DFT results

With r2SCAN, from the Fermi surface, we obtain for Ge2LiNi4 in P42/mnm, tetragonal an average plasma frequency of 4.20 eV.

Calculations on Co7Fe3 in P4/mmm, tetragonal with r2SCAN, from the Fermi surface yield an average plasma frequency of 6.90 eV.